DFT results

gas-phase CO⁺ formation via e⁻ + MoCl(CO)2 → MoCl(CO) + CO⁺ + 2e⁻ was studied in PBE0-D3(BJ)//ωB97X-D3(BJ) (remark: not checked against measurements; a ground state's spin is unsure), where its minimum energy thermochemically required for the reaction at 0 K equals 15.41 eV.

Within HSE06 on r2SCAN geometries, an O atom (bonded to 1 In and 4 Zn; to 1 In and 3 Zn without the defect; 3.38 Å from the defect) at an O vacancy holding one H (charge -1; as H on metal; the missing O was bonded to 1 In and 3 Zn; nearest metals Zn at 1.9 Å, Zn at 2.0 Å, Zn at 2.1 Å, In at 2.1 Å and Zn at 3.0 Å) in amorphous InZnO_x (In/Zn = 1/3) (remark: such values missed their lab check; a learned potential made the glass; it may ionize in a larger cell; metals trap two of the electrons, and in HSE06 such forms are almost never as stable as charge +1) is found to have a ¹⁷O quadrupole coupling constant (C_Q) of -1.93 MHz.

Within PBEsol, an ordered substitutional alloy with P occupying 1/4 of the As sites in gallium arsenide (GaAs) (space group #216) (P-43m Ga4As3P cell, zero net charge, [111] tensile loading, transverse and shear stresses relaxed) is found to have a true axial stress σ_t under 1% tensile strain of 1.36 GPa, a true axial stress σ_t under 2.5% tensile strain of 3.30 GPa, a true axial stress σ_t under 5% tensile strain of 6.36 GPa, a true axial stress σ_t under 7.5% tensile strain of 8.99 GPa, a true axial stress σ_t under 10% tensile strain of 11.1 GPa and a true axial stress σ_t under 12.5% tensile strain of 12.7 GPa.

substitutional defect Zr_W in an unsupported 2H-WS2 sheet one monolayer thick was studied in HSE06 (remark: such sites, shapes and spins missed their lab check), where its atomic charge of Zr by Bader partitioning, total charge -1 equals 1.89 e, its net magnetic moment from spin at q = -2 equals 0.0 Bohr magnetons, its Zr–S bond length to the nearest neighbor (q = -2) equals 2.51 Å and its atomic charge of Zr by Bader partitioning, total charge -2 equals 1.87 e.

Within harmonic transition-state theory on rev-vdW-DF2, the reaction N2H4* + Cl* → NH2NH* + HCl* on Mo(321) (remark: this method missed its lab check on barriers; only an estimate, as no saddle converged) is found to have a log10 of the forward reaction rate per site in s⁻¹ at unit coverages and 200 °C of -6.7, a log10 of the forward reaction rate per site in s⁻¹ at unit coverages and 300 °C of -3.1, a log10 of the forward reaction rate per site in s⁻¹ at unit coverages and 400 °C of -0.6 and a log10 of the reverse rate coefficient in s⁻¹ per surface site at 300 °C, for unit coverages of the reacting species of 9.8.

Within transition-state theory on r2SCAN+rVV10, the reaction C5H13O2Si* + H2O → C5H14O3Si + H* at a full inhibitor layer of trimethoxy(propyl)silane (bound by Si(nPr)(OMe)3 + H* → SiC5H13O2* + CH4O; 2.0 per nm²) on a-TiO2 with a surface OH coverage of 4.1 per nm² (supercell area 1.46 nm², p_gas = 10 Pa) (remark: this method missed its lab check on layers' densities and losses; one patch of a glass that a learned potential made; the reference surface relaxed to a lower form) is found to have a log10 of the prefactor of the reaction from the adsorbed state in s⁻¹ at 250 °C of 11.2 and a common logarithm of the forward reaction rate coefficient (per second, from the adsorbed state) at 250 °C of -4.3.

Within one-shot HSE06 on r2SCAN+rVV10 orbitals and geometries, a free-standing (101) slab of polar orthorhombic (Pca21) ZrO2 with 8 cation layers (c-axis polarization, per 37 Å² cell: 1 extra OH⁻ on the positive side, 1 extra H⁺ on the negative side) (remark: not checked against measurements; sensitive to the arrangement of H) is found to have an ionisation potential shift relative to the clean slab (measured from the bulk valence band maximum, averaged over the two faces) of -0.57 eV.

Within rev-vdW-DF2//r2SCAN+rVV10, the reaction O-[C5H15N2Si]* + MoO2Cl2 → O-MoO2Cl* + [C5H15N2Si]Cl at a full inhibitor layer of tris(dimethylamino)(methyl)silane (bound by SiMe(NMe2)3 + H* → SiC5H15N2* + C2H7N; 1.8 per nm²), less one molecule per cell, on a-Al2O3 with a surface OH coverage of 7.2 per nm² (supercell area of 1.11 nm²) (remark: not checked against measurements; one patch of a glass that a learned potential made; the slab has a lower form) is found to have a reaction energy with the products still adsorbed, referenced to the separated reactants of -0.36 eV and a reaction energy to the fully separated products, referenced to the separated reactants of 0.31 eV.